the reaction CH2CHCHC* → CHCHCHC* + H* on Al-terminated Ni2Al3(10-11) was studied in harmonic transition-state theory on RPBE//rev-vdW-DF2, where its log10 of the forward rate constant in s⁻¹ (200 °C) equals 3.6, its log10 of the forward rate constant in s⁻¹ (300 °C) equals 5.2, its log10 of the forward rate constant in s⁻¹ (400 °C) equals 6.4 and its log10 of the backward rate constant in s⁻¹ (300 °C, per site at unit coverages) equals 5.6.
an individual Ta atom on the (0001) surface of Zn was studied in GGA-PBEsol (remark: the same calculation in r2SCAN+rVV10 missed its lab check on metal adatoms), where its adsorption energy from the free atom (negative if bound) equals -4.621 eV.
atomic oxygen adsorbed on iridium (100) was studied in rev-vdW-DF2, where its shortest bond from adsorbate O to surface Ir equals 1.92 Å.
An O atom (bonded to 3 In and 1 Zn at 2.04 to 2.36 Å) in amorphous In-Zn oxide (In:Zn = 5:1) (defect-free, quenched sample 4) was studied in HSE06 on r2SCAN geometries (remark: such values missed their lab check; a learned potential made the glass), where its quadrupole coupling C_Q of ¹⁷O equals 2.15 MHz.
As on O's site in HfZrO4 (space group P-1) (an ordered alloy, on the 2i site with 1 Hf + 2 Zr + 1 O neighbours at a mean 2.20 Å) was studied in G0W0@r2SCAN + r2SCAN relaxation energies (remark: a charge may not be stable; the host's gap may be too narrow; not converged with the cell's size; not checked against measurements), where its transition level above valence band (+3/+2) equals 2.88 eV and its transition level above valence band (+2/+1) equals 2.80 eV.
Ge at the Rh/β-Si3N4 coincidence phase boundary, (111) plane of Rh against (0001) plane of β-Si3N4 (one solute atom per 1.56 nm², with Si3N4 strained 2% and 2% to fit a 25:3 surface-cell match at 30° rotation) was studied in RPBE (remark: the same calculation in r2SCAN missed its lab check; an idealized interface, with no sites tried inside the Si3N4; the fracture surfaces are metastable), where its Rice-Wang change in the work of separation per solute atom (negative if embrittling) (solute on the Rh fracture surface) equals -0.04 eV.
antipolar orthorhombic (Pbca) ZrO2 with N on 3.12% of the anion sites and H on 3.12% of the anion sites (stress-free, Zr32O60N2H2 cell) was studied in r²SCAN (remark: not checked against measurements), where its energy relative to the polar Pca21 phase equals -8.2 meV per formula unit.
Within PBEsol on r2SCAN geometries, vacancy-mediated Nb diffusion in TaSi2 (space group P6_222, #180) (substituting for Ta, as a complex with a vacant Ta site) (remark: the same calculation in r2SCAN missed its lab check; an upper bound) is found to have an activation energy of diffusion at a fixed vacancy concentration of 5.56 eV.
SiH2(NEt2)2 adsorbed on W(110), with half a layer of O in threefold hollows (2×1) (coverage 0.59 per nm², reacted: split into SiC8H21N2 (on W) and H (on W), 1 Si-H bond opened) was studied in vdW-DF2 (remark: not checked against measurements; other products may be lower), where its reactive adsorption energy from the gas (negative if exothermic) equals -0.71 eV.
Within r2SCAN+rVV10//rev-vdW-DF2, NiH(tmeda)Cl adsorbed on Al-terminated NiAl(100) (tmeda: tetramethylethylenediamine) (remark: the same calculation in rev-vdW-DF2 missed its lab check) is found to have a formation energy (against Ni(s), CH4(g), NH3(g), HCl(g) and H2(g)) of 1.32 eV.
Within r2SCAN+rVV10, a single layer of NbOI2-type TiOCl2 (homogeneous switching at fixed cell, TS geometry) (remark: not checked against measurements) is found to have a shortest Ti-O distance (Ti with 6 neighbors) of 1.68 Å, a longest Ti-O distance (Ti with 6 neighbors) of 2.06 Å, a shortest Ti-Cl distance (Ti with 6 neighbors) of 2.42 Å and a longest Ti-Cl distance (Ti with 6 neighbors) of 2.43 Å.
A Hf atom (bonded to 6 O at 2.08 to 2.38 Å; 3.9 Å from the defect's centre; 2.8 Å into the monoclinic HfO2(010) from the electrode's outer plane) at H on O's site (1.8 Å into the monoclinic HfO2(010) from the electrode's outer plane) in a stack of Mo(110)-electrode/monoclinic HfO2(010)/Mo(110)-electrode structure was studied in LAK ΔSCF on r2SCAN geometries (remark: atoms' shifts narrowly missed their lab check; one small model of the interface; atoms move off their sites; a final state screened by an electron from the metal, up to 1 eV under the poorly screened one; the oxide's binding energies are probably too high), where its difference of the Hf 4f binding energy from that of gaseous HfF4 (the solid's counted from the Fermi level, and the gas's from the vacuum level) equals -8.87 eV.
the cleavage of one H atom from adsorbed HN(CH3)2 to form N(CH3)2* and H* on the Sc/Si termination of ScSi(010) (axes chosen so that c < a < b) was studied in r2SCAN+rVV10//rev-vdW-DF2 (remark: not checked against measurements), where its reaction energy (each species adsorbed separately) equals -0.38 eV.
Within r2SCAN+rVV10//rev-vdW-DF2, the elementary reaction AlH2(Cp)* → AlH(Cp)* + H* at the Al/Co-terminated (110) face of CoAl (remark: the same calculation in rev-vdW-DF2 missed its lab check; an adsorbate's ring lies on the surface, and has nearly left its metal; the slab's lower magnetic state isn't used) is found to have an activation barrier from the adsorbed reactant of 0.05 eV.
Within r²SCAN, an In atom (neighbours O at 2.11, 2.14, 2.18, 2.20, 2.29 and 2.36 Å; nearest metal Ga at 2.96 Å) in a-In–Ga–Zn–O with cation ratio In:Ga:Zn = 3:2:1 (pristine, quenched model 5) (remark: not checked against measurements; a learned potential made the glass) is found to have an initial-state In 1s binding-energy shift (relative to its element's mean in the defect-free film) of 0.09 eV.
Within r2SCAN+rVV10, sphalerite-structure AlN:(Mg,W) with 12.5 at.% Mg and 4.17 at.% W relative to all cations (fully relaxed Al40Mg6W2N48 supercell, one special quasi-random structure) (remark: not checked against measurements) is found to have a lattice constant a of 4.425 Å.
Ag substitutional for Al at the θ-CuAl2 (211) twin boundary (solute swapped for an Al atom 1.1 Å from the plane of the boundary, one per 0.74 nm² of boundary area) was studied in r²SCAN (remark: not checked against measurements), where its segregation energy from a substitutional site in bulk CuAl2 (negative if bound) equals -0.37 eV.
The Y–C complex (Y_Al–C_N) in AlN (charge 0, spin 1/2, about C3v symmetry, nucleus: Al with 4 N at 1.88 to 1.89 Å, 4.19 Å from the atom with the most spin, mean of 6 alike) was studied in r2SCAN on HSE06 geometries, where its quadrupole coupling eQVzz/h of ²⁷Al equals 1.16 MHz and its net spin on the atom (in its Voronoi cell) equals 0.002 electrons.
Within PW6B95-D3(BJ)//ωB97X-D3(BJ), the reactant complex of the gas-phase protolysis W(NH2)Cl5 + NH3 → W(NH2)2Cl4 + HCl (singlet) (remark: not checked against measurements) is found to have an enthalpy at 298 K relative to the separated reactants of -52.3 kJ/mol.
interstitial C near the interface of amorphous HfO2 on amorphous InGaZn4O7 (1.1 Å into the amorphous InGaZn4O7 from interface 2, bonded to 3 O at charge +4, bonded to 1 In + 2 O at charge 0) was studied in HISS (remark: one site in one model; one charge is only metastable; not converged with the cell's size; an unsure charge correction; its depth differs with its charge; the same calculation in HSE06 missed its lab check), where its transition level above valence band of amorphous InGaZn4O7 (+4/+3) equals 4.95 eV.
Within harmonic transition-state theory on optB88-vdW//rev-vdW-DF2, the SiHCl3* → SiHCl2* + Cl* step on CsCl-type RuSi(110) with Ru/Si termination and a CO precoverage of 6.2 nm⁻² (surface cell area 0.97 nm²) (remark: the same calculation in rev-vdW-DF2 missed its lab check on clean surfaces' barriers; DFT didn't follow the whole path) is found to have a log10 of the forward rate constant in s⁻¹ (200 °C) of -3.6, a log10 of the forward rate constant in s⁻¹ (300 °C) of -1.1, a log10 of the forward rate constant in s⁻¹ (400 °C) of 0.8 and a log10 of the reaction probability per collision from the gas (300 °C, if the layer doesn't block it) of -11.8.
Within optB88-vdW on rev-vdW-DF2 geometries, an ordered monolayer of the thiol C6HF5S (R-SH → RS* + H*, R = pentafluorophenyl, H* on a surface anion) on clean monoclinic ZrO2(-111) (2.25 molecules/nm², 1 per cell) (remark: not checked against measurements) is found to have a reaction energy per molecule (from the uncoated surface and the gas, negative if favourable) of -2.17 eV.
A substitutional Hg impurity in Ge (at the measured lattice, charge -1, spin 1/2, about Cs symmetry, nucleus: Hg with 4 Ge at 2.50 to 2.59 Å, part of the defect, 2.59 Å from the atom with the most spin) was studied in PBEsol on HSE06 geometries (remark: probably depends on the cell's size; sensitive to the k-mesh; the isotropic part lacks core polarization), where its isotropic ¹⁹⁹Hg hyperfine coupling a equals -71.7 MHz and its axial ¹⁹⁹Hg hyperfine coupling b (A∥ = a + 2b) equals 77.3 MHz.
Within PBEsol on r2SCAN geometries, the recoil ejection of Cl from the surface of clean amorphous InGaZnO4 after addition of HCl at 0.9 nm⁻² (T = 0 K, cell area A = 1.16 nm², outward recoil ⊥ surface, outermost Cl bound to 2 substrate Zn atoms) (remark: not checked against measurements; not converged with the k-mesh; a learned potential made the glass) is found to have a frozen-atom removal energy (to take neutral Cl far away with every atom frozen) of 4.57 eV.